Calculated properties

When V substituting for Ta in Ta2PdS6 [C2/m] (16.7% V) is calculated with r²SCAN+D3(BJ), the lattice constant a is 11.82 Å, the lattice constant b is 3.243 Å, the lattice constant c is 9.918 Å, the mean distance from the doped site to its 7 nearest neighbours is 2.422 Å and the change in volume per atom is -1.533 %. We ran DFT (r2SCAN) on Ba$_2$IrCuO$_6$ [Fm$\bar{3}$m] and found that its spin polarisation near the Fermi level is -6.32 % and its largest spin moment on one atom is 1.284 μB. We ran DFT (PBEsol) on the (0 1 0) face of WPt$_5$ [Cmmm] (thickness t = 11.7 Å) and found that its density of states within about 0.2 eV of the Fermi level is 1.100 states/eV per atom. When a thin (10$\bar{1}$1)-oriented layer of Sr$_4$In$_2$Ga (slab thickness of about 14 Å, surface indexed in the ordered cell) is calculated with hybrid DFT (HSE06), the work function is 2.9 eV. We ran DFT (PBEsol) on the (0 1 0) face of BaAg$_2$AlSe$_4$ [I222] (thickness t = 10.7 Å) and found that its surface energy is 0.4 J/m². We ran MACE-MPA-0 (machine-learned potential) on Au$_2$GeO$_3$ [Cc] (remark: doubtful: it relaxed to a cell whose proportions differ from the given one's by over 8%) and found that its volume is 16 Å³ per atom. We ran DFT-LDA on a neutral O vacancy in Ba2IrO4 [P4/mmm] (28-atom cell) (remark: not the ground state) and found that its net spin moment of the cell is 7.976 μB and its largest spin moment on one atom is 1.478 μB. When a neutral Bi interstitial in AuBiAs [P213] (24-atom cell, from the pure elements) is calculated with DFT (r2SCAN), the formation energy is 2.8 eV.